Calculations on Nb3Au2N [P4132] with r2SCAN yield a N(EF) including spin-orbit coupling of 0.69 per eV per atom.
Calculations on CaNiSi2 [Cmcm, no. 63] with r2SCAN (remark: metallic, and in good metals electrons carry most of the heat) yield a Wiedemann–Franz electronic thermal conductivity at room temperature of 39 W/m-K, a B/G ratio of 1.73, a longitudinal wave velocity of 6.84 km s⁻¹, a transverse speed of sound of 3.91 km s⁻¹, an average sound speed v_avg of 4.35 km s⁻¹, a Debye temperature (ΘD) of 506 K and a κph,min of 1.3 W/m-K.